[HSE06] orthorhombic Mg8SeTe7 [Fmm2, #42]: theoretical band gap = 3.1 eV
[HSE06] Cs2CaPb2Te4 [C2/m]: theoretical direct gap Eg,dir = 1.356 eV
[PBEsol] tetragonal CdInAgSiSe4 [I-4, #82] (remark: doubtful: the cell is unstable against strain in DFT): elastic stiffness constant C11 = 50.93 GPa, elastic stiffness constant C12 = 47.61 GPa, elastic stiffness constant C13 = 46.39 GPa, elastic stiffness constant C33 = 57.21 GPa, elastic stiffness constant C44 = -150.4 GPa
[TM] orthorhombic InGa2P2As [Pmm2, #25]: theoretical direct gap Eg,dir = 0.931 eV
[PET-OMat-S (machine-learned potential)] orthorhombic Ga2CdAu [Cmcm, #63]: enthalpy of formation = -0.1 eV atom⁻¹
[r²SCAN] FeRu7 [Fm-3m], on the lattice of TiRu7: magnetic moment per atom = 0.3 μB per atom
[PET-OMAD-S (machine-learned potential)] L12 Pd3Sn [Pm-3m], -3% biaxial strain in the (111) plane: energy difference ΔE with respect to the unstrained lattice = 28.59 meV atom⁻¹, mean in-plane stress (negative in compression) = -10.56 GPa
[r²SCAN] tetragonal Y5OSe4 [I4/m, #87]: V/N = 22 Å³/atom
[r²SCAN] cubic potassium tetrathioarsenate [I-43m, #217]: hole eff. mass (directional harmonic avg.) = 1.518 m_0
[HSEsol] K4Cd4As2BiSb [I4mm], -1.2% biaxial strain in the (110) plane: theoretical band gap = 0.5 eV
[MACE-MPA-0 (machine-learned potential)] monoclinic GaAlAg2O4 [C2/m, #12]: V/N = 12 Å³/atom
[sX-LDA] tetragonal AlCa2LiSe4 [I-4, #82]: conduction-band effective mass = 0.30 m_0
[DD-r2SCANH] trigonal Al3B3N3SbP2 [P31m, #157], (0001) biaxial strain, ε = +0.75%: theoretical band gap = 1.4 eV
[rev-vdW-DF2] monoclinic Mo4SSe3Te4 [Cm, #8]: V/N = 23 Å³/atom
[r²SCAN] Ga3Al2PSb4 [R3m], -1.2% uniaxial strain along [11-20]: c = 52.34 angstrom, ρ_calc = 4.763 g/cm³, avg. NN distance rNN = 2.562 angstrom, shortest bond length from Al to its first coordination sphere = 2.625 angstrom, d_max from Al to its first coordination shell = 2.672 angstrom, avg. transverse strain εT = 0.290 %
[PET-OMat-S+D3(BJ) (machine-learned potential)] hexagonal LuCaNaH6 [P-6, #174]: K0 = 49 GPa